Q: What does r2SCAN+rVV10 give for cubic Rb3LiO2 (Pn-3m, #224) (remark: doubtful: it includes the strain energy of another functional's geometry)?
A: The enthalpy of formation is -1.04 eV per atom.

Q: What does PET-OMat-S (machine-learned potential) give for monoclinic ZnAl2GeN4 (Pm, #6)?
A: The enthalpy of formation is -0.81 eV per atom.

Q: What does PBE+D3(BJ) give for GeO2 (I4/m)?
A: The enthalpy of formation is -1.63 eV per atom.
In experiments on GeO2 (phase not stated), the formation enthalpy is -580 kJ/mol (298 K).

Task: estimate the DFT (LDA) result for trigonal In3PAsSb (P3m1, #156).
Answer: enthalpy of formation -0.14 eV per atom

Task: estimate the DFT (LDA) result for rhombohedral HgZnSTe (R3m, #160).
Answer: enthalpy of formation -0.29 eV per atom

Task: estimate the WC result for rhombohedral Rb3Lu2P3 (R-3m, #166) (remark: doubtful: it includes the strain energy of another functional's geometry).
Answer: enthalpy of formation -0.43 eV per atom

Q: What does DFT (LDA) give for MgSn3O4 (P4mm) (remark: doubtful: it includes the strain energy of another functional's geometry)?
A: The enthalpy of formation is -1.75 eV per atom.

Q: What does DFT-r2SCAN give for orthorhombic SrPbTiSnO6 (Pmm2, #25)?
A: The enthalpy of formation is -2.50 eV per atom.